DFT results

With HSE06, we obtain for the (011) surface of SbAsO$_4$ (space group P2$_1$/m) (terminated by Sb over O and 2 O, from the bulk band edges) an E$_{vac}$ − E$_{CBM}$ of 1.35 eV. Calculations on the (010) surface of ZnSnSbP (space group Cc) (terminated by Zn over P, from the bulk band edges) with HSE06 yield an E$_{vac}$ − E$_{CBM}$ of 4.09 eV. Calculations on the (110) surface of calcium metaborate(II) (terminated by Ca over O, from the bulk band edges) with HSE06 yield an E$_{vac}$ − E$_{CBM}$ of -2.27 eV. With r2SCAN, we obtain for the (10$\bar{1}$1) surface of trigonal lithium hexafluorozirconate (terminated by F over F, from the bulk band edges) an E$_{vac}$ − E$_{CBM}$ of 3.12 eV.